DFT results

## TiCuZn [P-62m]
DFT-r2SCAN results
principal component of the electric field gradient at the titanium site: -2.26 ×10²¹ V/m²
ηQ(Ti): 0.31
size of the Ti NMR quadrupolar coupling CQ: 13.5 MHz
highest-frequency Ti NQR line: 2.87 MHz
principal component of the electric field gradient at the zinc site: 2.51 ×10²¹ V/m²
ηQ(Zn): 0.12

## Y2Ni2Zn [Immm]
DFT-r2SCAN results
principal component of the electric field gradient at the yttrium site: 4.33 ×10²¹ V/m²
ηQ(Y): 0.14
principal component of the electric field gradient at the nickel site: 5.54 ×10²¹ V/m²
ηQ(Ni): 0.14
size of the Ni NMR quadrupolar coupling CQ: 21.7 MHz
highest-frequency Ni NQR line: 10.9 MHz

## Ca₃Pt₉GeB₂ [P-3m1]
DFT-r2SCAN results
principal component of the electric field gradient at the germanium site: -10.7 ×10²¹ V/m²
ηQ(Ge): 0.00
size of the Ge NMR quadrupolar coupling CQ: 50.6 MHz
highest-frequency Ge NQR line: 8.43 MHz
principal component of the electric field gradient at the boron site: -0.26 ×10²¹ V/m²
ηQ(B): 0.00

## RbSb₂Cl₇ [P-1]
r2SCAN+rVV10 results
principal component of the electric field gradient at the rubidium site: -1.28 ×10²¹ V/m²
ηQ(Rb): 0.89
size of the Rb NMR quadrupolar coupling CQ: 4.14 MHz
highest-frequency Rb NQR line: 2.33 MHz

## RbNaGeO3 [Pna21]
DFT-r2SCAN results
principal component of the electric field gradient at the rubidium site: -3.23 ×10²¹ V/m²
ηQ(Rb): 0.90
size of the Rb NMR quadrupolar coupling CQ: 10.4 MHz
highest-frequency Rb NQR line: 5.87 MHz
principal component of the electric field gradient at the sodium site: 0.31 ×10²¹ V/m²
ηQ(Na): 0.80

## Mg₂Rh₃Sn₂ [R-3m]
DFT-r2SCAN results
principal component of the electric field gradient at the magnesium site: -1.36 ×10²¹ V/m²
ηQ(Mg): 0.00
size of the Mg NMR quadrupolar coupling CQ: 6.52 MHz
highest-frequency Mg NQR line: 1.96 MHz
principal component of the electric field gradient at the tin site: 14.4 ×10²¹ V/m²
ηQ(Sn): 0.00

## Sc2BiS [R3m]
DFT-r2SCAN results
principal component of the electric field gradient at the bismuth site: -28.3 ×10²¹ V/m²
ηQ(Bi): 0.00
size of the Bi NMR quadrupolar coupling CQ: 288 MHz
highest-frequency Bi NQR line: 48.1 MHz
principal component of the electric field gradient at the sulfur site: -1.56 ×10²¹ V/m²
ηQ(S): 0.00

## Ba₂CaBiO₆ [R-3]
DFT-r2SCAN results
principal component of the electric field gradient at the barium site: 3.79 ×10²¹ V/m²
ηQ(Ba): 0.00
size of the Ba NMR quadrupolar coupling CQ: 21.6 MHz
highest-frequency Ba NQR line: 10.8 MHz
principal component of the electric field gradient at the calcium site: 0.76 ×10²¹ V/m²
ηQ(Ca): 0.00

## SrAuSbSe3 [P21/m]
r2SCAN+rVV10 results
principal component of the electric field gradient at the strontium site: -2.37 ×10²¹ V/m²
ηQ(Sr): 0.31
size of the Sr NMR quadrupolar coupling CQ: 17.5 MHz
highest-frequency Sr NQR line: 2.89 MHz
principal component of the electric field gradient at the antimony site: -14.9 ×10²¹ V/m²
ηQ(Sb): 0.14

## FrK(ClO₄)₂ [R-3m]
DFT-r2SCAN results
principal component of the electric field gradient at the chlorine site: -0.131 ×10²¹ V/m²
ηQ(Cl): 0.00
size of the Cl NMR quadrupolar coupling CQ: 0.260 MHz
highest-frequency Cl NQR line: 0.130 MHz

## CuRuO₄ [P2₁/c]
r2SCAN+U results
principal component of the electric field gradient at the copper site: 13.6 ×10²¹ V/m²
ηQ(Cu): 0.95
size of the Cu NMR quadrupolar coupling CQ: 72.3 MHz
highest-frequency Cu NQR line: 41.3 MHz
principal component of the electric field gradient at the ruthenium site: 12.4 ×10²¹ V/m²
ηQ(Ru): 0.99

## Ba₂LaV₃O₁₁ [P2₁/c]
DFT-r2SCAN results
principal component of the electric field gradient at the lanthanum site: -7.18 ×10²¹ V/m²
ηQ(La): 0.65
size of the La NMR quadrupolar coupling CQ: 35.8 MHz
highest-frequency La NQR line: 7.32 MHz